Task: estimate the PBE+D3(BJ) result for InAl3O6 (space group R-3).
Answer: calculated E_g 3.55 eV